Simulation summary

| Formula | Space group | Case | Method | Remark | Result |
|---|---|---|---|---|---|
| (011) FeSn(BO3)2 surface | R-3 | on: cation | r²SCAN+U | - | adsorption energy of H2O at a cation site -1.41 eV; adsorption energy of NH3 at a cation site -1.70 eV; ΔΔE_ads(H2O − NH3) at a metal/metalloid ion site 0.29 eV |
| (201) MnTi7O16 surface | P2/m | - | r²SCAN | - | adsorption energy of H2O at a cation site -1.36 eV; adsorption energy of NH3 at a cation site -1.90 eV; ΔΔE_ads(H2O − NH3) at a metal/metalloid ion site 0.53 eV |
| (001) Ni37Os2O40 surface | P-1 | on: cation | r²SCAN+U | with the H2O split | adsorption energy of H2O at a cation site -0.99 eV; ΔΔE_ads(CO − H2O) at a metal/metalloid ion site -2.62 eV |
| (001) Cu3VO4 surface | C222 | - | r²SCAN+U | - | adsorption energy of H2O at a cation site -0.68 eV; adsorption energy of CO at a cation site -1.32 eV; ΔΔE_ads(CO − H2O) at a metal/metalloid ion site -0.64 eV |
| (001) Ti2GeO6 surface | C2/m | on: cation | r²SCAN+U | - | adsorption energy of H2O at a cation site -0.83 eV; adsorption energy of NH3 at a cation site -1.30 eV; ΔΔE_ads(H2O − NH3) at a metal/metalloid ion site 0.47 eV |
| GaV3O9 | C2/c | (100) surface | r²SCAN | with the H2O split | adsorption energy of H2O at a cation site -1.43 eV; ΔΔE_ads(H2O − NH3) at a metal/metalloid ion site 0.41 eV |
| (100) MnAlTi5TaO16 surface | Cmm2 | on: cation | r²SCAN+U | with the H2O split | adsorption energy of H2O at a cation site -1.30 eV |
| (001) K4Ba10CuNb15O50 surface | P2/m | - | r²SCAN | - | adsorption energy of H2O at a cation site -0.86 eV; adsorption energy of NH3 at a cation site -0.75 eV; ΔΔE_ads(H2O − NH3) at a metal/metalloid ion site -0.11 eV |
| (001) CuScTi10O22 surface | C2/m | - | r²SCAN+U | - | adsorption energy of H2O at a cation site -0.58 eV; adsorption energy of CO at a cation site -1.41 eV; ΔΔE_ads(CO − H2O) at a metal/metalloid ion site -0.83 eV |
| GaO | Pbca | (100) surface, on: cation | r²SCAN | - | adsorption energy of H2O at a cation site -1.19 eV; adsorption energy of NH3 at a cation site -1.36 eV; ΔΔE_ads(H2O − NH3) at a metal/metalloid ion site 0.17 eV |
| (210) TiP2O7 surface | Pa-3 | on: cation | r²SCAN+U | - | adsorption energy of H2O at a cation site -3.80 eV; adsorption energy of NH3 at a cation site -3.01 eV; ΔΔE_ads(H2O − NH3) at a metal/metalloid ion site -0.79 eV |